Simulation summary

- In5P3As2 [R3m, #160]: PET-MAD-S 1.6 (machine-learned potential) lowest optical phonon at the zone centre (negative if imaginary) 33.20 cm⁻¹, mean lattice thermal conductivity at 300 K 29.45 W/(m K), lattice thermal conductivity across the c axis at 300 K 30.71 W/(m K), lattice thermal conductivity along the c axis at 300 K 26.93 W/(m K), mean lattice thermal conductivity at 300 K with a single isotope of each element 29.52 W/(m K)
- Cs2NbOCl5 [I4mm, #107]: r2SCAN+D3(BJ) volume 29.3 Å³ per atom